Calculated properties

Hf1 Mo1 N2 [P3m1, no. 156]
functional: GGA-PBEsol
energy of formation: -1.06 eV/atom